NaBeP (space group P$\bar{6}$m2), (11$\bar{2}$0) surface, film thickness 3.7 Å by r²SCAN -> valence band maximum below the vacuum level 3.45 eV
RbLiZnO$_{2}$ (space group C2/m), (110) surface, film thickness 12.7 Å by PBEsol -> valence band maximum below the vacuum level 3.42 eV
SnGeTe$_{2}$ (space group Fdd2), (100) surface, film thickness 19.4 Å by PBEsol -> valence band maximum below the vacuum level 4.42 eV
alpha-PbO2-type MgF$_{2}$, (010) surface, film thickness 11.1 Å by sX-LDA -> valence band maximum below the vacuum level 10.95 eV
CsBi$_{2}$F$_{7}$ (space group Cmmm), (100) surface, film thickness 7.3 Å by r²SCAN -> valence band maximum below the vacuum level 6.87 eV
CaWO4 (space group I41/amd), (100) surface, 3.7 Å film by HSE06 -> valence band maximum below the vacuum level 8.51 eV
Ag$_{2}$SnSSe$_{2}$ (space group Cmc2$_{1}$), (010) surface, film thickness 7.2 Å by rMS-RPBEl -> valence band maximum below the vacuum level 5.31 eV
BaPtTeO$_{6}$ (space group P312), (11$\bar{2}$0) surface, film thickness 5.3 Å by PBEsol (remark: doubtful: the cells may differ in a second way, such as a distortion that only some of them made, so their differences needn't come from the stated change) -> valence band maximum below the vacuum level 6.07 eV
In$_{2}$Al$_{3}$PAs$_{4}$ (space group Cm), (010) surface, film thickness 8.2 Å by rev-vdW-DF2 -> valence band maximum below the vacuum level 5.43 eV
NaLi$_{2}$AgI$_{4}$ (space group I$\bar{4}$2m), (100) surface, film thickness 9.9 Å by r²SCAN -> valence band maximum below the vacuum level 6.20 eV
Cd5SSe4 (space group I-4), (100) surface, 9.5 Å film by vdW-DF2 -> valence band maximum below the vacuum level 5.66 eV
Mg$_{2}$TaN$_{3}$, film with its surfaces parallel to the (100) planes, ~10 Å thick ({11-20} of the parent hexagonal lattice), outermost Mg replaced by Ca by HISS -> valence band maximum below the vacuum level 3.78 eV
HgPH3 (space group P21/m), sheet, 1 layer by LDA -> valence band maximum below the vacuum level 5.66 eV
In$_{5}$N$_{2}$P$_{3}$ (space group Cm), (010) surface, film thickness 3.9 Å by r²SCAN -> valence band maximum below the vacuum level 5.64 eV
GaI$_{2}$ (space group C2), (100) surface, film thickness 8.2 Å by HSE06 -> valence band maximum below the vacuum level 6.90 eV
Mg$_{2}$Zn$_{3}$S$_{4}$Se (space group Imm2), (100) surface, film thickness 7.8 Å by HISS -> valence band maximum below the vacuum level 7.01 eV
Li$_{2}$CaAg$_{2}$P$_{2}$ (space group R$\bar{3}$m), (10$\bar{1}$1) surface, film thickness 10.9 Å by HSE06 -> valence band maximum below the vacuum level 3.79 eV
Ti$_{2}$SnPtSe$_{8}$ (space group C2/m), 2D sheet, 2-layer stack by r²SCAN+SOC -> valence band maximum below the vacuum level 5.61 eV
KBaSb (space group P6$_{3}$/mmc), (11$\bar{2}$0) surface, film thickness 11.9 Å by PBEsol -> valence band maximum below the vacuum level 2.56 eV
InGa$_{3}$Al$_{2}$N$_{6}$ (space group C2), (100) surface, film thickness 14.4 Å by HSE06 -> valence band maximum below the vacuum level 6.44 eV
K$_{2}$HgGeSe$_{4}$ (space group I$\bar{4}$2m), (100) surface, film thickness 7.9 Å by BLYP -> valence band maximum below the vacuum level 5.05 eV
InGaS2 (space group C2/c), (001) surface, 11.9 Å film by r²SCAN -> valence band maximum below the vacuum level 5.11 eV
Na$_{2}$PdCl$_{6}$ (space group R$\bar{3}$), 2D sheet, 1-layer by r²SCAN+D3(BJ) -> valence band maximum below the vacuum level 8.22 eV
Pb$_{3}$S$_{2}$Se (space group P2$_{1}$/m), (010) surface, film thickness 8.4 Å by HSE12s -> valence band maximum below the vacuum level 5.01 eV